DFT results

Cu₃Ni₃Li₂ [R-3m, #166], 1/1 superlattice / DFT (LDA) (remark: doubtful: it includes the strain energy of another functional's geometry) / enthalpy of formation 0.02 eV atom⁻¹